First-principles data

| Crystal | Case | Method | Remark | Result |
|---|---|---|---|---|
| amorphous SiO<sub>2</sub> surface with an OH density of 4.1 nm⁻² | MoCl5 adsorbed on a full inhibitor layer of HCOOH (bound by HCOOH + OH* → CHO2* + H2O; 4.1 per nm²), less one molecule per cell,, 1.45 nm² periodic slab, gas held at 10 Pa | transition-state theory on HSE06-D3(BJ)//r2SCAN+rVV10 | not checked against measurements; one patch of a glass that a learned potential made; the slab has a lower form; with estimated vibrations | log10(θ) at adsorption-desorption equilibrium for the intact molecule, 400 °C, reactions ignored -6.5 |
| amorphous Si<sub>3</sub>N<sub>4</sub> with 4.3 NH<sub>2</sub> and 4.3 NH per 100 Å² of surface | MoO2Cl2 adsorbed on a full inhibitor layer of 1,2-ethanedithiol (bound by ethanedithiol + NH2* → C2H5S2* + NH3; 3.4 per nm²), 1.16 nm² periodic slab, gas held at 10 Pa | transition-state theory on optB88-vdW//r2SCAN+rVV10 | not checked against measurements; one patch of a glass that a learned potential made; the reference layer relaxed to a lower form; the slab has a lower form; with estimated vibrations | log10(θ) at adsorption-desorption equilibrium for the intact molecule, 400 °C, reactions ignored -8.9 |
| bare TiN(100) | bis(tert-butylimido)bis(dimethylamido)molybdenum adsorbed on a full inhibitor layer of 3-hexyne (bound by hexyne → C6H9* + ½ H2; 2.8 per nm²), less one molecule per cell,, 1.78 nm² cell, gas at 10 Pa | transition-state theory on rev-vdW-DF2//r2SCAN+rVV10 | not checked against measurements; with estimated vibrations | log10(θ) at adsorption-desorption equilibrium for the intact molecule, 250 °C, reactions ignored -8.0 |
| clean (0001) surface of ruthenium | tricarbonyl(trimethylenemethane)ruthenium adsorbed on a full inhibitor layer of butylphosphonic acid (bound by BuPO3H2 → PC4H10O3* + ½ H2; 5.7 per nm²), 1.57 nm² periodic slab, gas held at 10 Pa | transition-state theory on rev-vdW-DF2//r2SCAN+rVV10 | not checked against measurements; the reference layer relaxed to a lower form; with estimated vibrations | log10(θ) at adsorption-desorption equilibrium for the intact molecule, 250 °C, reactions ignored -10.2 |
| clean (110) surface of tungsten | tetrakis(dimethylamido)hafnium adsorbed on a full inhibitor layer of butanethiol (bound by BuSH → C4H9* + S* + ½ H2; 2.7 per nm²), less one molecule per cell,, 1.48 nm² periodic slab, gas held at 10 Pa | transition-state theory on optB88-vdW//r2SCAN+rVV10 | not checked against measurements; the inhibitors move aside, over an unknown barrier; with estimated vibrations | log10(θ) at adsorption-desorption equilibrium for the intact molecule, 250 °C, reactions ignored -6.0 |
| amorphous Al<sub>2</sub>O<sub>3</sub> surface with an OH density of 7.2 nm⁻² | H2 adsorbed on a full inhibitor layer of bis(dimethylamino)dimethylsilane (bound by SiMe2(NMe2)2 + H* → SiC4H12N* + C2H7N; 1.8 per nm²), 1.11 nm² periodic slab, gas held at 10 Pa | transition-state theory on optB88-vdW//r2SCAN+rVV10 | r2SCAN+rVV10 missed its lab check on layers' densities and losses; one patch of a glass that a learned potential made; the slab has a lower form | log10(θ) at adsorption-desorption equilibrium for the intact molecule, 250 °C, reactions ignored -8.8 |